* Cl in hcp Ru at the symmetric tilt grain boundary with boundary plane (10-12) and rotation axis [1-210], one solute atom per 0.69 nm²: DFT-r2SCAN (remark: this method missed its lab check) segregation energy from a substitutional site in bulk Ru (negative if bound) (most stable site) -1.04 eV